1. tantalum oxide TaO (space group #221), wavelength: 633, thickness: 10: r²SCAN, for the best-conducting or the mean polarisation (remark: above a zero of ε1 at 1.59 eV that is too damped to count) lowest plasmon energy (best-conducting or mean polarization) 13.42 eV
2. Fe$_{2}$Co$_{3}$Ga intermetallic (space group #164): r²SCAN, for the best-conducting or the mean polarisation (remark: above a zero of ε1 at 1.07 eV that is too damped to count) lowest plasmon energy (best-conducting or mean polarization) 16.02 eV
3. Mo9Se11 (space group P63/m): r²SCAN, for the best-conducting or the mean polarisation (remark: above a zero of ε1 at 0.87 eV that is too damped to count) lowest plasmon energy (best-conducting or mean polarization) 21.64 eV
4. NdCo2Ge2 (space group I4/mmm), wavelength: 633, thickness: 10: PBEsol, for the best-conducting or the mean polarisation (remark: above a zero of ε1 at 1.61 eV that is too damped to count) lowest plasmon energy (best-conducting or mean polarization) 16.38 eV
5. TiNb3C4 (space group Cmmm), wavelength: 555, thickness: 200: PBEsol, for the best-conducting or the mean polarisation (remark: above a zero of ε1 at 1.68 eV that is too damped to count) lowest plasmon energy (best-conducting or mean polarization) 22.36 eV
6. tungsten iron carbide W$_{3}$Fe$_{3}$C (space group #227): r²SCAN, for the best-conducting or the mean polarisation (remark: above a zero of ε1 at 0.55 eV that is too damped to count) lowest plasmon energy (best-conducting or mean polarization) 23.75 eV
7. AsCuGeTi (space group #129): r²SCAN, for the best-conducting or the mean polarisation (remark: above a zero of ε1 at 0.39 eV that is too damped to count) lowest plasmon energy (best-conducting or mean polarization) 18.70 eV
8. titanium bismuth telluride Ti$_{3}$BiTe (space group #11): r²SCAN, for the best-conducting or the mean polarisation lowest plasmon energy (best-conducting or mean polarization) 17.26 eV